First-principles data

When the (110) surface plane of TaNbWMo (F4̄3m) (9.1 Å thick) is calculated with r²SCAN, the WF is 4.66 eV.
When Si substituting for Sb in Zr6VSb2 (P31m) (1 in 6) is calculated with PET-OMAD-S (machine-learned potential), the ΔE_sub is 0.14 eV.
When a neutral Ti vacancy (6-fold site) in Ti₃Nb₃Si₄ (Amm2) (pure-element reservoirs, 30-atom supercell) is calculated with MACE-MPA-0 (machine-learned potential), the E_f is 3.25 eV.
When MgNi5Te6 (P-31m) is calculated with MVS, the density of electronic states g(E) within roughly 0.4 eV on either side of the Fermi level is 0.623 states/eV per atom.
We ran PBEsol on a neutral Ag antisite on the Al site (site 1 of 3) in Ba₂Ag₃ZnAl₄ (P4̄m2) (40-site supercell) and found that its average outward displacement of the defect's nearest neighbors is 0.118 Å and its largest displacement of a host atom is 0.120 Å.
When a neutral Mg antisite on the Sn site in Mg₃Ir₂RhSn₃ (P6̄2m) (27-site supercell) is calculated with optB88-vdW, the density of electronic states g(E) within roughly 0.4 eV on either side of the Fermi level is 0.444 states/eV per atom.
When a neutral Ga vacancy (site 3 of 3) in Ba2In3Ga4Sn (P-4m2) (30-atom cell, from the pure elements) is calculated with SG4 (remark: doubtful: it includes the strain energy of another functional's geometry), the E_f is 0.77 eV.
We ran r²SCAN on Pt substituting for Rh in MgTiIrRh (F-43m) (1 in 8) and found that its density of electronic states g(E) within roughly 0.4 eV on either side of the Fermi level is 0.379 states/eV per atom.
When a neutral Cu vacancy (next to 1 Cu and 2 Si) in Y₃Cu₄Si₂ (C2/m) (27-site supercell) is calculated with r²SCAN, the density of electronic states g(E) within roughly 0.4 eV on either side of the Fermi level is 0.446 states/eV per atom.
When the (110) surface plane of LiBi₃O₄At₂ (Amm2) (4.0 Å thick) is calculated with HSE06, the mean nearest-neighbour distance is 2.228 Å, the height difference between the highest and lowest nuclei in the film is 2.449 Å and the minimum atomic pair distance r_min is 1.902 Å.
We ran PBEsol on Y₂Pt₂Ga (P4/mbm) and found that its volume per atom is 20.5 Å³/atom.
We ran r²SCAN on a neutral Zr antisite on the vanadium site in ZrVRh₆ (P4/mmm) (pure-element reservoirs, 32-atom supercell) and found that its E_f is -1.07 eV.
We ran PBEsol on the (112̄0) surface plane of SrMg₂Zn₂In₂ (R3̄m) (4.6 Å thick) and found that its WF is 3.76 eV.
We ran r²SCAN on HgAlGaSe₂ (C2/m) and found that its formation energy per atom is -0.60 eV atom⁻¹.
When the (100) surface plane of ScBiSe₃ (P2₁/m) (13.0 Å thick) is calculated with r²SCAN, the VBM depth below vacuum is 6.32 eV.
When Co substituting for Ni in Ca₄NiO₆ (R3̄c) (1 out of 4) is calculated with HSE06 (remark: doubtful), the theoretical widest DOS gap near the Fermi level E_F is 2.722 eV.
We ran HSE06 on Nb substituting for Si (6-fold site) in benitoite-type BaSi₄O₉ (1 out of 8) and found that its theoretical widest DOS gap near the Fermi level E_F is 3.495 eV, its theoretical ε(lowest unoccupied) − ε(highest occupied) is 1.835 eV, its total spin moment per cell is 1 μ_B and its largest single-site spin moment (m_max) is 0.787 μ_B.
When Al substituting for C in K₂MgC₂O₆ (R3̄m) (1 out of 8) is calculated with DSH (remark: doubtful), the total spin moment per cell is 1 μ_B.
When P substituting for Sb (next to 3 Ni, 1 Rh and 6 Ti) in Ti₂RhNiSb₂ (R3m) (1 out of 8) is calculated with vdW-DF-cx, the density of electronic states g(E) within roughly 0.4 eV on either side of the Fermi level is 0.767 states/eV per atom, the spin polarization near the Fermi level is 17.01 %, the total spin moment per cell is 2.244 μ_B and the largest single-site spin moment (m_max) is 0.851 μ_B.
When Bi substituting for Pb in PbB₂ZrO₆ (R3̄) (1 out of 7) is calculated with r²SCAN, the unit cell dimension a is 5.064 Å, the c is 16.84 Å, the avg. dopant–NN distance (6 neighbors) is 2.606 Å and the per-atom volume change ΔV/V_0 is 0.411 %.
We ran r2SCAN+rVV10 on Ni2CuTe2S4 (Cm) and found that its density of electronic states g(E) within roughly 0.4 eV on either side of the Fermi level is 0.524 states/eV per atom.
When the (001) surface plane of MgZr₂N₃ (Pnma) (4.8 Å thick) is calculated with r²SCAN, the theoretical band-gap energy is 0.00 eV.
We ran HSE06 on the (010) surface of Ga5Ge (Cmmm) (17.9 Å film) and found that its density of electronic states g(E) within roughly 0.2 eV on either side of the Fermi level is 0.335 states/eV per atom.
When Fe substituting for Mo (next to 3 S and 3 Se) in WMo3S4Se4 (Imm2) (1 in 6) is calculated with r2SCAN+rVV10, the total spin moment per cell is 2 μ_B and the largest single-site spin moment (m_max) is 2.523 μ_B.
We ran PBEsol on NiAg₂CuIr₃ (Cm) and found that its density of electronic states g(E) within roughly 0.4 eV on either side of the Fermi level is 1.066 states/eV per atom and its excess enthalpy over a mechanical mixture of Cm NiAg₂Cu₄ and Cm NiAg₂Ir₄ is 37.66 meV atom⁻¹.
When a neutral Ag self-interstitial in SrAg₂Zn (R3m) (pure-element reservoirs, 32-atom supercell) is calculated with r²SCAN, the E_f is 0.16 eV.
We ran PBEsol on Fe₃Al (Cmcm) and found that its density of electronic states g(E) within roughly 0.4 eV on either side of the Fermi level is 0.893 states/eV per atom, its spin polarization near the Fermi level is -12.33 % and its largest single-site spin moment (m_max) is 2.139 μ_B. In the lab, Fe3Al (ordered bcc, Fm-3m) shows an ordered moment of 2.14 μB (for Fe, Fe site with eight Fe neighbours).
We ran PBEsol on Al2VO5 (Cmcm) and found that its formation energy per atom is -2.79 eV atom⁻¹.
When In substituting for Sn (12-fold site) in Y₂Sn₃Sb (I4₁/amd) (1 out of 12) is calculated with OFR2, the density of electronic states g(E) within roughly 0.4 eV on either side of the Fermi level is 0.403 states/eV per atom.
We ran r²SCAN on the (110) surface of ScVFe2 (P4/mmm) (10.3 Å film) (remark: doubtful: a missing or small moment may come from starting with too little spin, or none) and found that its surface energy per unit area is 2.30 J/m2.
We ran r²SCAN on Sr2OSe (Cmcm) and found that its formation energy per atom is -2.57 eV atom⁻¹.
We ran r2SCAN+rVV10 on Mn substituting for Rh in RhTeBr (P3m1) (1 out of 9) and found that its ΔE_sub is -0.35 eV.